Computed values

- Ti<sub>3</sub>RhZn<sub>2</sub>(110) surface (P4mm, #99), 8.8 Å thick layer: DFT (r2SCAN) specific surface energy 1.90 J/m^2